DFT results

r2SCAN+rVV10 predicts that a substitutional Nb impurity at the Ge site in cristobalite-like germanium diselenide (space group I-42d, no. 122) has a niobium Bader net charge at a total defect charge of +1 of 1.71 e, a niobium Bader net charge at a total defect charge of 0 of 1.59 e and a niobium Bader net charge at a total defect charge of -2 of 1.59 e.